Computed values

Ta4W3Ru(112) (Pmmm) was studied in r2SCAN, where its surface formation energy equals 3.1 J/m2.
Within r2SCAN, Ho4RhIn(311) (F-43m) is found to have a surface formation energy of 1.3 J/m2.
ordered Mg0.5Hg0.5SiP2(101) (I-4) was studied in r2SCAN (remark: may be polar), where its surface formation energy equals 1.0 J/m2.
Tm2CoIn8(001) (P4/mmm) (non-spin-polarized) was studied in PBEsol, where its surface formation energy equals 0.9 J/m2.
ScRu2Al(111) (P4/mmm) was studied in r2SCAN, where its surface formation energy equals 2.1 J/m2.
ordered AgIn0.5Ga0.5S2(101) (I-4) was studied in r2SCAN, where its surface formation energy equals 0.4 J/m2.
Within r2SCAN, the (112) surface of HoIrSi3 (I4mm) is found to have a surface formation energy of 1.4 J/m2.
Ir6Al2B(331) (Fm-3m) was studied in r2SCAN, where its surface formation energy equals 2.4 J/m2.
The (001) surface of MgZnPtO4 (P4122) was studied in r2SCAN (remark: may be polar), where its surface formation energy equals 1.9 J/m2.
Within r2SCAN+rVV10, As2OSe2(10-1) (P-1) is found to have a surface formation energy of 0.2 J/m2.
The (001) surface of Li2Er2B2SeO10 (P21/c) was studied in r2SCAN, where its surface formation energy equals 1.0 J/m2.
ErMgTl(20-21) (P-62m) was studied in r2SCAN, where its surface formation energy equals 1.1 J/m2.
BeGeN2(210) (Pna2_1) was studied in r2SCAN (remark: may be polar), where its surface formation energy equals 2.3 J/m2.
Bi5Se5S2(20-3) (C2/m) was studied in r2SCAN+rVV10, where its surface formation energy equals 0.4 J/m2.
Within r2SCAN, a (110)-oriented surface of cubic diamond (carbon) is found to have a surface formation energy of 4.9 J/m2. Measurements on C (diamond, Fd-3m) find a surface energy of 5 J/m² (freshly cleaved, rounded value).
TiNb4In(010) (Cmmm) was studied in r2SCAN, where its surface formation energy equals 1.7 J/m2.